Calculated properties

YPd₄Sn (Pbam, #55)
functional: r²SCAN
mean Y Bader volume: 15.3 Å^3
mean Pd Bader volume: 19.2 Å^3
mean Sn Bader volume: 18.5 Å^3

La₅IrSb₂ (Pnma, #62)
functional: r2SCAN+rVV10
mean La Bader volume: 26.1 Å^3
mean Ir Bader volume: 35.1 Å^3
mean Sb Bader volume: 41.2 Å^3